Calculated properties

formula  space group  method  calculated minimum direct band gap [eV]
Ca₅N₄U  C2/m  DFT-HSE06  0.73
CrCs₂F₅ORb  Fmm2  DFT-HSE06  2.65